Calculated properties

With HSE06, we obtain for the indium arsenide (100) surface (terminated by a half-occupied layer of In over As, from the bulk band edges) an EA of 4.4 eV. Measurements on InAs (cubic, F-43m) find an electron affinity of 4.9 eV.